Calculated properties

[DFT-LDA] monoclinic Ge2SiN4 (space group Cc, monoclinic), +3% equibiaxial strain in (100) (remark: doubtful): hole effective mass m_h* harmonically averaged over directions = 1.317 mₑ
[GGA-PBEsol] InScO3 (space group R-3c): hole effective mass m_h* harmonically averaged over directions = 0.768 mₑ, shear modulus (VRH average) = 56.50 GPa, Hill-averaged Young's modulus = 151.2 GPa, elastic stiffness constant C11 = 273.9 GPa, elastic stiffness constant C12 = 185.9 GPa
[GGA-PBE] orthorhombic Zr3GeO8 (space group Amm2, orthorhombic) (remark: doubtful): hole effective mass m_h* harmonically averaged over directions = 1.612 mₑ
[GGA-PBE] HfGeSi2O8 (space group P2), on the lattice of HfSnSi2O8: hole effective mass m_h* harmonically averaged over directions = 2.817 mₑ
[r²SCAN] AsAlO3 (space group R3m), at 4.5 GPa: hole effective mass m_h* harmonically averaged over directions = 1.401 mₑ
[GGA-PBE] β-Si3N4 (space group P63/m), +0.75% biaxial strain in the (0001) plane: hole effective mass m_h* harmonically averaged over directions = 1.084 mₑ, ΔE vs. the undeformed cell = 1.911 meV/atom, mean in-plane stress (negative in compression) = 4.005 GPa
[optB88-vdW] monoclinic Sc3AlN4 (space group Cm, monoclinic): hole effective mass m_h* harmonically averaged over directions = 0.388 mₑ
[r²SCAN+rVV10] orthorhombic BaPbZr2O6 (space group Pmm2, orthorhombic) (remark: doubtful): hole effective mass m_h* harmonically averaged over directions = 1.749 mₑ
[AM05] rhombohedral gallium fluoride (remark: doubtful): hole effective mass m_h* harmonically averaged over directions = 4.630 mₑ
[DFT-LDA] rhombohedral GaAl4As5 (space group R3m, rhombohedral): hole effective mass m_h* harmonically averaged over directions = 0.203 mₑ
[r²SCAN] tetragonal Mg2SSe (space group P4/mmm, tetragonal), +0.75% uniaxial deformation along [110]: hole effective mass m_h* harmonically averaged over directions = 0.458 mₑ, ΔE vs. the undeformed cell = 0.365 meV/atom, uniaxial stress (tension positive) = 0.855 GPa
[PBE+D4] tetragonal Li4NaF5 (space group I4/mmm, tetragonal), [001], [100] shear strain component = +2.25%: hole effective mass m_h* harmonically averaged over directions = 2.333 mₑ